Simulation summary

Calculations on BaPd2Sb2 [P4/nmm] with Meep, on r2SCAN yield a wire-grid extinction ratio (ER) at λ = 365 nm of 20.4 dB and a WGP transmittance at 365 nm of 65 %. Calculations on La3AlO [Pm-3m] with Meep, on r2SCAN yield a wire-grid extinction ratio (ER) at λ = 365 nm of 15.6 dB and a WGP transmittance at 365 nm of 60 %. Calculations on Y3Ni2Zn9 [Immm] with Meep, on r2SCAN+rVV10 yield a wire-grid extinction ratio (ER) at λ = 365 nm of 20.2 dB and a WGP transmittance at 365 nm of 64 %. With Meep, on r2SCAN with the gap of HSE06, we obtain for Ca3IrO6 [P21/c] a wire-grid extinction ratio (ER) at λ = 365 nm of 11.0 dB and a WGP transmittance at 365 nm of 78 %. With Meep, on PBEsol, we obtain for Fe2Co3Ga [P-3m1] (gap: HSE06, wavelength: 365, period: 100, width: 30, height: 150) a wire-grid extinction ratio (ER) at λ = 365 nm of 27.7 dB and a WGP transmittance at 365 nm of 70 %. Calculations on Sc6SbSe4 [C2/m] with Meep, on r2SCAN yield a wire-grid extinction ratio (ER) at λ = 365 nm of 17.3 dB and a WGP transmittance at 365 nm of 66 %. Calculations on YPtBi (yttrium platinum bismuthide) [F-43m] (gap: HSE06, wavelength: 365, period: 100, width: 30, height: 150) with Meep, on PBEsol yield a wire-grid extinction ratio (ER) at λ = 365 nm of 27.1 dB and a WGP transmittance at 365 nm of 66 %. With Meep, on r2SCAN, we obtain for Tb (terbium) [P63/mmc] a wire-grid extinction ratio (ER) at λ = 365 nm of 25.2 dB and a WGP transmittance at 365 nm of 68 %. With Meep, on r2SCAN+rVV10 with the gap of HSE06, we obtain for PaVO5 [C2/c] a wire-grid extinction ratio (ER) at λ = 365 nm of 0.0 dB and a WGP transmittance at 365 nm of 96 %. With Meep, on r2SCAN with the gap of HSE06, we obtain for ilmenite-type manganese metastannate a wire-grid extinction ratio (ER) at λ = 365 nm of 0.7 dB and a WGP transmittance at 365 nm of 94 %. Calculations on Y4ZnGa3 [Imm2] with Meep, on r2SCAN yield a wire-grid extinction ratio (ER) at λ = 365 nm of 18.1 dB and a WGP transmittance at 365 nm of 66 %. With an index that was given by hand, we obtain for ScPtGa [Pnma] (gap: HSE06, wavelength: 365, period: 100, width: 30, height: 150) (remark: with an index that was given by hand) a wire-grid extinction ratio (ER) at λ = 365 nm of 28.9 dB, a WGP transmittance at 365 nm of 67 %, a film refractive index at 365 nm of 2.18 and a film extinction coefficient at 365 nm of 2.96.